Computed values

## InAu3 (Fmmm)
DFT (LDA) results
DOS within ~0.4 eV of EF: 0.285 states/eV per atom